DFT results

Task: estimate the HSEsol result for Li2CoSe2 in P-4m2 (remark: not the ground state).
Answer: max. atomic spin moment ms 2.543 Bohr magnetons

Task: estimate the HSEsol result for Mn₄O₃S₃ in R32, No. 155 (+3% biaxial strain in the (0001) plane, other dimensions held).
Answer: max. atomic spin moment ms 4.486 Bohr magnetons